Computed values

BiIn (space group P-6m2)
functional: r2SCAN
remark: doubtful: the k-mesh, or the interpolation on it, may be too coarse
c-axis length: 5.962 Å

In8As7Sb (space group R3), +1.5% [11-20] uniaxial strain
functional: PBEsol
c-axis length: 12.88 Å
theoretical density: 6.140 g/cm3
mean NN distance: 2.647 Å
minimum distance from In to its nearest neighbors: 2.630 Å
longest In bond length in the first coordination shell: 2.856 Å
mean lateral strain ε_lat: -0.412 %